DFT results

At the hybrid DFT (HSE06) level, PdTiSc [No. 189] (remark: doubtful: it includes the strain energy of another functional's geometry) shows a formation energy of -0.58 eV per atom.

At the DFT (PBEsol) level, GaAl2Sb2As [No. 107] shows a formation energy of -0.01 eV per atom.

According to hybrid DFT (HSE06), Bi4Se3Te3 [No. 160] (in the Bi4S3Te3 lattice) has a computed band gap of 0.48 eV.

At the MACE-MPA-0 (machine-learned potential) level, Co2IrAl4 [R-3m] shows a bulk modulus of 163 GPa.

According to SevenNet-l3i5 (machine-learned potential), CuNiNb6 [No. 200] has a lowest optical phonon at the zone centre (negative if imaginary) of 94.80 cm⁻¹.

According to DFT (PBEsol), titanite-type CaGe2O5 [No. 15] (under 12 GPa pressure) has an electron effective mass of 0.36 electron masses.

At the PET-OMat-S (machine-learned potential) level, NbTaAuSb3 [No. 24] (remark: without LO-TO splitting) shows a highest zone-center phonon of 211 cm⁻¹.

At the DFT (PBEsol) level, MnMg3O4 [No. 47] shows a shear modulus (Hill average) of 99.85 GPa, a Young's modulus (Hill average) of 247.7 GPa, a largest spin moment on one atom of 4.142 μB, a Poisson's ratio (Hill average) of 0.240, a longitudinal speed of sound in a polycrystal of 8.424 km/s and a transverse speed of sound in a polycrystal of 4.927 km/s.

According to SevenNet-l3i5+D3(BJ) (machine-learned potential), Nb3TeBr7 [No. 156] has a volume of 27.0 Å³ per atom.

According to DFT (r2SCAN), ScLa5P6 [No. 12] has a mean distance from the P site to its 6 nearest neighbours of 2.979 Å.

At the vdW-DF-cx level, SrBa2I6 [No. 189] (uniaxial strain ∥ [11-20]: -0.8%) shows an energy relative to the unstrained cell of 0.259 meV/atom and a uniaxial stress, positive in tension of -0.268 GPa.

According to MS-PBEl, VSe2 [No. 164] (alternating spin-up and spin-down (10-10) planes) (remark: doubtful) has a magnetic moment of 0.00 μB per atom.